Computed values

a shorted capacitor of polar (Pca21) Hf0.5Zr0.5O2 (001) between W(110) electrodes, 8 cation planes thick, ordered alloy, bcc W strained to fit the film, abrupt single-domain model, polarization counted from cubic fluorite, with La in place of all the outermost cations and 1/2 O removed for each outermost cation at its top interface, polarized away from the top interface, at the interface that the polarization points toward
functional: r2SCAN+rVV10
remark: not checked against measurements
density of atomic contacts across the interface between film-side O and electrode-side W: 8.8 per nm²
length of the shortest contact between oxygen in the film and tungsten in the electrode: 2.01 angstrom
average O(film)–W(electrode) contact distance: 2.09 angstrom
density of atomic contacts across the interface between film-side Zr and electrode-side W: 15.1 per nm²
length of the shortest contact between zirconium in the film and tungsten in the electrode: 2.83 angstrom
average Zr(film)–W(electrode) contact distance: 3.27 angstrom